Simulation summary

1. GeSc2Se4 (space group R3m): rVV10 near-Fermi-level density of states (DOS, window half-width ≈ 0.2 eV) 0.138 states/eV per atom
2. Sc3NiAu2 (space group P4/mmm): AM05 near-Fermi-level density of states (DOS, window half-width ≈ 0.2 eV) 0.767 states/eV per atom
3. Au2Ge2BiSb (space group Pm): WC near-Fermi-level density of states (DOS, window half-width ≈ 0.2 eV) 0.455 states/eV per atom
4. PtAl5 (space group P-3m1): OFR2 near-Fermi-level density of states (DOS, window half-width ≈ 0.2 eV) 0.382 states/eV per atom
5. CoAl3 (space group Cmcm): PBEsol near-Fermi-level density of states (DOS, window half-width ≈ 0.2 eV) 0.455 states/eV per atom, modulus of rigidity (Hill average) 61.48 GPa, aggregate Young's modulus Y (VRH) 159.0 GPa, Poisson's ratio (Hill) 0.293, aggregate compressional wave velocity VP 6.987 km/s, polycrystalline shear wave velocity 3.777 km/s
6. LaNiN (space group P42/mmc): r2SCAN near-Fermi-level density of states (DOS, window half-width ≈ 0.2 eV) 0.401 states/eV per atom, isotropically averaged Drude plasma energy 1.813 eV, ħω_p,ab 1.615 eV, ωp ∥ c 2.155 eV, direction-averaged ρλ 45.02 10⁻¹⁶ Ω m², ρλ figure of merit for basal-plane transport 51.29 10⁻¹⁶ Ω m²
7. Zr2NbVN4 (space group Pmm2): WC near-Fermi-level density of states (DOS, window half-width ≈ 0.2 eV) 0.564 states/eV per atom
8. Ta2W4Mo (space group R-3m): rev-vdW-DF2 near-Fermi-level density of states (DOS, window half-width ≈ 0.2 eV) 0.401 states/eV per atom